[r²SCAN] manganese at the coincidence-lattice interface of copper (111) with the nitrogen-terminated (0001) face of WC-type TaN, Cu replaced by a solute atom 0.8 Å from the interface, coverage one solute per 0.66 nm², 4 and 3 surface cells matched, relative rotation 30°, TaN strained -0.6% and -0.6% (remark: not checked against measurements; an idealized interface, with no sites tried inside the TaN): ΔE_seg (bulk Cu substitutional reference, negative = exothermic segregation) = -0.92 eV
[RPBE] germanium at the coincidence-lattice interface of copper (111) with the (0001) face of β-phase Si₃N₄, one solute per 0.50 nm² of interface, lattice-matched at 9:1 surface cells with a 0° twist, mismatch strain of -0.3% and -0.3% taken up by Si₃N₄ (remark: not checked against measurements; an idealized interface, with no sites tried inside the Si3N4): minimum segregation energy over all sites, relative to a substitutional site in bulk Cu (negative if bound) = -0.29 eV